[PET-OMat-S (machine-learned potential)] CaPbSn2O6 (P4/mmm), at 5 GPa: volume = 13 A^3/atom
[PET-MAD-S 1.6 (machine-learned potential)] Ni3CoSi8 (C2/m), uniaxial strain ∥ [010]: +0.5%: volume = 13 A^3/atom